Calculated properties

- BaSrF4 (I4_1/amd): r²SCAN strongest IR peak position 200 1/cm, integrated intensity of the strongest infrared absorption band 820 km/mol, IR intensity summed over all modes 1293 km/mol, highest polar LO phonon frequency 363 1/cm
- CsTiP2O7 (P2_1/c): r2SCAN+U and HSE06 strongest IR peak position 1112 1/cm, integrated intensity of the strongest infrared absorption band 1597 km/mol, IR intensity summed over all modes 9811 km/mol, highest polar LO phonon frequency 1243 1/cm
- Cu2GeO3 (Cc): r²SCAN strongest IR peak position 697 1/cm, integrated intensity of the strongest infrared absorption band 385 km/mol, IR intensity summed over all modes 2516 km/mol, highest polar LO phonon frequency 789 1/cm
- IrPS (P213): r²SCAN strongest IR peak position 406 1/cm, integrated intensity of the strongest infrared absorption band 272 km/mol, IR intensity summed over all modes 978 km/mol, highest polar LO phonon frequency 475 1/cm
- Y4O(NO3)(OH)9 (P21): r²SCAN strongest IR peak position 3569 1/cm, integrated intensity of the strongest infrared absorption band 1453 km/mol, IR intensity summed over all modes 15661 km/mol, highest polar LO phonon frequency 3834 1/cm
- Zn3Sn2O7 (Cmc21): r²SCAN strongest IR peak position 429 1/cm, integrated intensity of the strongest infrared absorption band 1613 km/mol, IR intensity summed over all modes 7815 km/mol, highest polar LO phonon frequency 710 1/cm
- Na3IrH6 (Pnma): r²SCAN strongest IR peak position 1624 1/cm, integrated intensity of the strongest infrared absorption band 2809 km/mol, IR intensity summed over all modes 8270 km/mol, highest polar LO phonon frequency 2142 1/cm
- MgZnTe2 (Pmn2_1): r2SCAN+rVV10 and r2SCAN strongest IR peak position 246 1/cm, integrated intensity of the strongest infrared absorption band 180 km/mol, IR intensity summed over all modes 802 km/mol, highest polar LO phonon frequency 294 1/cm
- Sr4MnRuO8 (Cmmm): r2SCAN+U and HSE06 strongest IR peak position 622 1/cm, integrated intensity of the strongest infrared absorption band 2127 km/mol, IR intensity summed over all modes 15084 km/mol, highest polar LO phonon frequency 752 1/cm
- antifluorite Li2O: r²SCAN strongest IR peak position 459 1/cm, integrated intensity of the strongest infrared absorption band 1273 km/mol, IR intensity summed over all modes 1273 km/mol, highest polar LO phonon frequency 734 1/cm
- Ho2S3 (P2_1/m): r²SCAN strongest IR peak position 179 1/cm, integrated intensity of the strongest infrared absorption band 477 km/mol, IR intensity summed over all modes 2368 km/mol, highest polar LO phonon frequency 354 1/cm
- BaIn2Si3O10 (P2_1/m): r²SCAN strongest IR peak position 1015 1/cm, integrated intensity of the strongest infrared absorption band 1749 km/mol, IR intensity summed over all modes 11502 km/mol, highest polar LO phonon frequency 1099 1/cm